Computed values

strontium pyroantimonate (Sr2Sb2O7) (space group Cmc2_1) by SevenNet-l3i5 (machine-learned potential) → Debye temperature from elastic wave velocities 449.2 K
NiCu4Ag2Zn (space group P4/mmm) by MACE-MPA-0 (machine-learned potential) → Debye temperature from elastic wave velocities 294.9 K
Nb2Co2Cu (space group P4/mbm) by PBEsol → Debye temperature from elastic wave velocities 384.0 K
Pd2Au5Hg2 (space group C2/m) by PET-OMAD-S (machine-learned potential) → Debye temperature from elastic wave velocities 157.8 K
K2CdCl4 (space group C2/m) by PBEsol → Debye temperature from elastic wave velocities 195.1 K
MgZn3STe3 (space group Pm) by SOGGA → Debye temperature from elastic wave velocities 227.3 K
LaAgMoWO8 (space group I-4) by PET-OMat-S (machine-learned potential) → Debye temperature from elastic wave velocities 244.0 K
Ta2ReMn (space group Pmma) by r²SCAN → Debye temperature from elastic wave velocities 397.8 K
MgSbSe2Br (space group C2/m) by PBEsol → Debye temperature from elastic wave velocities 224.3 K
NiIr2Si2 (space group C2/m) by PBEsol → Debye temperature from elastic wave velocities 286.8 K
Co2NiPt7Pd2 (space group I4mm) by PET-OMat-S (machine-learned potential) → Debye temperature from elastic wave velocities 284.6 K
Pb4SeTe2S (space group Cmmm) by GFN1-xTB (tight binding) → Debye temperature from elastic wave velocities 251.2 K
SrSc2S4 (space group Cmcm) by MACE-MPA-0 (machine-learned potential) → Debye temperature from elastic wave velocities 388.6 K
Cu2HgSiS4 (space group I-42m) by r²SCAN → Debye temperature from elastic wave velocities 300.9 K
Zr2Au2AlGa (space group P-4m2) by r²SCAN → Debye temperature from elastic wave velocities 305.5 K
W3SiO8 (space group Immm) by PET-OMAD-S (machine-learned potential) → Debye temperature from elastic wave velocities 464.6 K
TiNbMoZn (space group P4mm) by PBEsol → Debye temperature from elastic wave velocities 352.5 K
Mg6InBi5 (space group P-1) by PBEsol → Debye temperature from elastic wave velocities 153.8 K
HfMoO5 (space group C2/c) by CHGNet 0.3.0+D3(BJ) (machine-learned potential) → Debye temperature from elastic wave velocities 265.4 K
Ta5Ru6Pt (space group Immm) by PBEsol → Debye temperature from elastic wave velocities 340.6 K
LaPtPd4 (space group Cmmm) by PBEsol → Debye temperature from elastic wave velocities 293.1 K
Sc3Pd2Al2Ga2 (space group Pm) by SevenNet-0 (machine-learned potential) → Debye temperature from elastic wave velocities 243.8 K
La6Ga2BC (space group Cm) by SevenNet-0 (machine-learned potential) → Debye temperature from elastic wave velocities 137.6 K
Fe2PtCo6 (space group C2/m) by EAM (force field) → Debye temperature from elastic wave velocities 290.4 K